crystal, symmetry, case, functional, remark, result
a free-standing (101) film of 8 cation layers cut from polar orthorhombic (Pca21) HfO2, -, "polar axis c, with 3 HCl taken up on each face per 36 Å² cell, faces named by its polarization as cut", r²SCAN+rVV10, "not checked against measurements; the film left that phase as it relaxed, and what it became depends on the search", percent change in the distance between cation planes 1 and 2 with respect to the bulk (counting from the positively polarized surface) 6.1 %; percent change in the distance between cation planes 2 and 3 with respect to the bulk (counting from the positively polarized surface) 7.3 %; percent change in the distance between cation planes 3 and 4 with respect to the bulk (counting from the positively polarized surface) 5.9 %; percent change in the distance between cation planes 4 and 5 with respect to the bulk (counting from the positively polarized surface) 7.7 %; percent change in the distance between cation planes 5 and 6 with respect to the bulk (counting from the positively polarized surface) 5.6 %; percent change in the distance between cation planes 6 and 7 with respect to the bulk (counting from the positively polarized surface) 7.5 %
Al(CH3)Cl2(ads) → Al(CH3)Cl(ads) + Cl(ads) on the Mo(111) surface, -, -, optB88-vdW//rev-vdW-DF2, the same calculation in rev-vdW-DF2 missed its lab check, reaction barrier measured from the adsorbed reactant 0.28 eV; saddle-point energy with respect to the gaseous reactant -3.15 eV
coplanar Se vacancy pair on neighbouring sites in free-standing 1T-HfSe2 monolayer, -, -, rev-vdW-DF2, "a shallow level, mostly set by the cell's size; depends on the cell's size; an unsure charge correction; such values missed their lab check", "transition level ε(2+/1+) measured from the VBM 0.10 eV; transition level ε(2+/1+) measured down from the CBM 0.47 eV; Fermi-level position of the +2/+1 charge-state transition, with the vacuum level as zero -5.60 eV"
gas-phase proton-transfer reaction MoOF4 + HCl → MoOClF3 + HF, -, -, PW6B95-D3(BJ)//ωB97X-D3(BJ), the same calculation in ωB97M-V missed its lab check on transition metals' reaction enthalpies, enthalpy change from reactants to products at 298 K 15.4 kJ mol⁻¹
cubic ruthenium aluminide, "Pm-3m, no. 221", "interstitial C diffusion, CH4 and H2 partial pressures of 1 bar each, dilute-solution approximation, compound formation neglected", r²SCAN + harmonic transition-state theory, not checked against measurements, "log10 P (permeability in atoms/m/s, T = 100 °C) -24.0; log10 P (permeability in atoms/m/s, T = 400 °C) -0.8; log10 P (permeability in atoms/m/s, T = 800 °C) 10.2"
AlN(10-10) with 1 ML NH2 atop surface Al and 1 ML H atop surface N (one per site), -, "band of the Al-N stretch of NH2 bonded to Al (mixed with the motion of the slab's own bonds; one mode per cell), 0.9 nm² surface cell", DFT (PBEsol), not checked against measurements, IR intensity per cell from the dynamic dipole normal to the surface 49 km/mol
the gas-phase dissociative ionization e⁻ + ZnMe(NCO) → ZnMe + NCO⁺ + 2 e⁻, -, -, B2GP-PLYP-D3(BJ)//ωB97X-D3(BJ), not checked against measurements, 0 K thermochemical threshold energy 16.42 eV
gaseous Zn(Me-amd)2, -, "name: bis(N,N'-dimethylacetamidinato)zinc", r²SCAN-D4//ωB97X-D3(BJ), not checked against measurements; the ion is at best metastable, adiabatic electron affinity (rearranged anion) -0.28 eV; VDE of the rearranged anion 1.47 eV
3C-SiC, F-43m, "O on C's site, charge +1, 1 unpaired electron", HSE06 hybrid DFT, -, shortest O–Si distance around O (×4) 2.00 Å; force constant k of the O–Si stretch (4 nearest Si atoms) -2.7 eV/Å²
CH3CH2NHCH3 adsorbed on Ni-terminated δ-Ni2Si(100) (axes b < a < c), -, -, rev-vdW-DF2, this method missed its lab check on binding energies, "G_ads (harmonic), 10 Pa, 200 °C -0.24 eV; G_ads (harmonic), 10 Pa, 300 °C 0.02 eV; G_ads (harmonic), 10 Pa, 400 °C 0.28 eV"
reaction Rh(hfac)* → Rh* + hfac* on Rh(211), -, hfac: hexafluoroacetylacetonate, RPBE//rev-vdW-DF2, "the barrier may be too low, as DFT didn't follow the whole path; the saddle is mainly another motion than the bond's breaking", reaction barrier measured from the adsorbed reactant 0.58 eV
aqueous cleavage of the Si-O bond of Si(CH(CH3)2)(OH)2-OSiH3 (a cluster model of a low-k film or a silane's monolayer) by HF2⁻, -, "3 extra explicit H2O, [etchant] = 1 M, associative pathway", r²SCAN-D4/SMD//B3LYP-D4, this method missed its lab check, Gibbs free energy barrier at 25 °C (largest rise from the reactants or any preceding minimum) 54.9 kJ mol⁻¹; log10 of the Eyring rate constant per bond (s⁻¹) at 25 °C and 1 M etchant 3.2